Compound & Space group & Method & Result \\
\hline
Ce$_{2}$BiN & P4/nmm, tetragonal & r2SCAN+rVV10 & unscreened plasma frequency 1.25 eV; RMS Fermi velocity 1.67 ×10⁵ m/s; ρλ 82.0 ×10⁻¹⁶ Ω m²; min. plasma freq. 0.43 eV; max. plasma freq. 1.50 eV; electrical resistivity times electron mean free path (ρ·λ) for transport along the best axis 58.4 ×10⁻¹⁶ Ω m² \\
Nb$_{3}$CrGa$_{2}$C$_{2}$ & P3m1, trigonal & r2SCAN meta-GGA & elastic stiffness constant C$_{11}$ 297 GPa; elastic stiffness constant C$_{12}$ 101 GPa; elastic stiffness constant C$_{13}$ 125 GPa; elastic stiffness constant C$_{33}$ 274 GPa; elastic stiffness constant C$_{44}$ 120 GPa; elastic stiffness constant C$_{14}$ 10.1 GPa \\
CaIn$_{2}$F$_{8}$ & C2/m, monoclinic & r2SCAN meta-GGA & d$_{NN}$(In–F) 2.01 Å; d$_{NN}$(Ca–F) 2.19 Å \\
HfTiSn & P4/nmm, tetragonal & r2SCAN meta-GGA & magnitude of the Ti spin magnetic moment with spin-orbit coupling 0.82 Bohr magnetons \\
CuZnF$_{5}$ & C2/c, monoclinic & r2SCAN meta-GGA & bulk/shear modulus ratio 2.86; longitudinal sound velocity 5.24 km/s; transverse sound velocity 2.56 km/s; mean sound velocity v$_{m}$ 2.87 km/s; Debye temperature 376 K; theoretical minimum κ$_{L}$ 1.1 W/m·K \\
BaCaMnTe3 & Cmcm & HSE06 hybrid DFT & calculated lowest direct bandgap 2.18 eV; calculated energy gap including spin-orbit interaction 1.84 eV \\
Ti$_{4}$C$_{2}$S & Cmcm, orthorhombic & r2SCAN meta-GGA & electronic density of states at the Fermi level N(E$_{F}$) 0.55 per eV per atom \\
SnGeAs2 & Ima2 & r2SCAN meta-GGA & elastic stiffness constant C$_{44}$ 15.7 GPa; elastic stiffness constant C$_{55}$ 11.7 GPa; elastic stiffness constant C$_{66}$ 58.2 GPa \\
Mn$_{2}$Fe(PO$_{4}$)$_{3}$ & C2/c, monoclinic & r2SCAN+U & density of states effective mass for electrons 3.2 m_0; effective density of states for electrons at room temperature 1.4e+20 cm⁻³; energy offset of the next same-spin conduction band 0.00 eV; energy of the opposite-spin conduction band minimum above the CBM 2.45 eV; hole eff. mass 2.5 m_0; hole density-of-states effective mass 1.8 m_0 \\
Ba6NiPtAu2 & R3 & r2SCAN meta-GGA & N(E$_{F}$) with SOC 0.45 per eV per atom \\
Sr$_{7}$Pd$_{2}$Ag$_{2}$ & Imm2, orthorhombic & r2SCAN meta-GGA & G-modulus 10.8 GPa; elastic modulus (E) 28.5 GPa; Poisson coefficient 0.31; density 4.52 g/cm^3; inverse volume compressibility 25.3 GPa; universal anisotropy index A^U 0.73 \\
NbIrSe$_{4}$ & Cm, monoclinic & r2SCAN+rVV10 & electric field gradient V$_{zz}$ at Nb -8.48 ×10²¹ V/m²; Nb-site field-gradient asymmetry parameter 0.28; absolute value of the nuclear quadrupole coupling constant of niobium 65.6 MHz; highest Nb NQR frequency 10.9 MHz \\
LiAgMgCl$_{4}$ & Imma, orthorhombic & r2SCAN meta-GGA & electron effective mass along [001] 0.40 m_0; electron m* (∥ a) 0.41 m_0; effective electron mass in the b direction 0.42 m_0 \\
Pd5Pt6Cu & Immm & r2SCAN meta-GGA & interband part of Im ε(ω) at a photon energy of 3 eV 11; interband part of Im ε(ω) at a photon energy of 5 eV 4.3 \\
MnZrSe$_{3}$ & P2$_{1}$/m, monoclinic & r2SCAN+rVV10 & pressure coefficient of the band gap dE_g/dP -74.1 meV/GPa; calculated dE_g/d ln V 3.58 eV; calculated direct-gap volume deformation potential a$_{V}$ 4.12 eV; slope of ln(magnetic moment) vs. ln(volume) 0.19; inverse volume compressibility 48.3 GPa \\
C$_{24}$H$_{30}$F$_{8}$N$_{2}$O$_{6}$ & P$\bar{1}$, triclinic & r2SCAN+rVV10 shifted to the HSE06 gap & photon energy hν at the 1 per micron onset of direct absorption 5.12 eV; calculated blueshift of the absorption onset from the bandgap 0.01 eV; photon energy hν at the 10 per micron onset of direct absorption 5.21 eV; α$_{dir}$(589 nm) 0.00 per μm; ideal solar cell efficiency for a 0.5 μm thick absorber with direct absorption only 0.0 % \\